Simulation summary

- ScSbGe2Se5 in P3m1: rVV10 (remark: doubtful: the cell and its end members may not have kept one structure) energy of mixing from Sc2Ge2Se5 and Sb2Ge2Se5 in the P-3m1 structure -6.765 meV/atom